Calculated properties

[LDA] cristobalite-type boron phosphate (space group #82): G_VRH = 62.21 GPa, VRH-averaged elastic modulus E = 139.8 GPa, elastic stiffness coefficient c11 = 148.3 GPa, elastic stiffness coefficient c12 = -35.06 GPa, elastic stiffness coefficient c13 = 51.92 GPa
[LDA] hexagonal Ga2SeS (space group #187): electron effective mass m* = 0.14 m_0
[PET-OMat-S (machine-learned potential)] 14H-SiC (space group P3m1), -1.5% biaxial strain in the (10-10) plane: strain energy = 8.173 meV atom⁻¹, average of the two in-plane principal stresses (tension taken as positive) = -8.480 GPa
[PBE] tetragonal TiSi2C3 (space group #119), (001) biaxial strain, ε_∥ = +2%, ε_⊥ = 0: average nearest-neighbor distance ⟨d_NN⟩ = 1.953 Å, min. Ti–1NN distance = 2.051 Å, maximum first-shell Ti–neighbour separation r_max = 2.051 Å